Computed values

stannite Cu2HgSnSe4 (I-42m), +4.5% uniaxial strain along [001], other dimensions held by r2SCAN -> energy relative to the unstrained cell 10.97 meV/atom, uniaxial stress, positive in tension 3.213 GPa
Tl3AsSe2S (Cm), +2.25% biaxial strain in the (001) plane, other dimensions held by PET-OMat-S (machine-learned potential) -> energy relative to the unstrained cell 1.717 meV/atom, mean in-plane stress, positive in tension 0.356 GPa
trigonal Ge7Si (P3m1), -0.5% biaxial strain in the (0001) plane by MACE-MPA-0 (machine-learned potential) -> energy relative to the unstrained cell 0.614 meV/atom, mean in-plane stress, positive in tension -0.869 GPa
tetragonal Sr2AlTaO6 (strontium aluminum tantalate) (P4/mmm), +1.2% shear strain between [001] and [100] by PBE -> energy relative to the unstrained cell 0.610 meV/atom, shear stress 1.310 GPa
tetragonal Cu2Te2Tl (I4/mmm), +1% biaxial strain in the (001) plane, other dimensions held by PET-MAD-S 1.6 (machine-learned potential) -> energy relative to the unstrained cell 1.178 meV/atom, mean in-plane stress, positive in tension 0.744 GPa
orthorhombic HfO8Ti2Zr (Pmm2), +3.6% uniaxial strain along [001], other dimensions held by MACE-MPA-0+D3(BJ) (machine-learned potential) -> energy relative to the unstrained cell 10.28 meV/atom, uniaxial stress, positive in tension 6.965 GPa
orthorhombic BrInO3Sn (Pmmm), +1.6% biaxial strain in the (001) plane by PBEsol -> energy relative to the unstrained cell 6.880 meV/atom, mean in-plane stress, positive in tension 4.327 GPa
rhombohedral Co2Ni3Si10 (R-3m), +1.6% biaxial strain in the (0001) plane by MACE-MPA-0 (machine-learned potential) -> energy relative to the unstrained cell 6.149 meV/atom, mean in-plane stress, positive in tension 4.501 GPa
tetragonal GeSi2Sn (P-4m2), +1.5% biaxial strain in the (001) plane by PBE -> energy relative to the unstrained cell 3.774 meV/atom, mean in-plane stress, positive in tension 1.642 GPa
In6As5N (P31m), +2.4% biaxial strain in the (0001) plane by PBEsol -> energy relative to the unstrained cell 10.97 meV/atom, mean in-plane stress, positive in tension 2.839 GPa
monoclinic ScAlO3 (scandium aluminate) (C2/m), +3% biaxial strain in the (001) plane by rigid-ion Morse (force field) -> energy relative to the unstrained cell 21.00 meV/atom, mean in-plane stress, positive in tension 9.953 GPa
Pb2SnS2Se (Imm2), +3% biaxial strain in the (001) plane by LDA -> energy relative to the unstrained cell 15.63 meV/atom, mean in-plane stress, positive in tension 3.142 GPa